First-principles data

r2SCAN + spin-orbit coupling gives electrons in Bi2WO6 [Aea2] an absolute Seebeck coefficient S(T = 300 K) at doping level N = 1e+18 cm⁻³ of -552 μV K⁻¹, an absolute Seebeck coefficient S(T = 300 K) at doping level N = 1e+19 cm⁻³ of -355 μV K⁻¹, an absolute Seebeck coefficient S(T = 300 K) at doping level N = 1e+20 cm⁻³ of -167 μV K⁻¹ and an absolute Seebeck coefficient S(T = 300 K) at doping level N = 1e+21 cm⁻³ of -37 μV K⁻¹.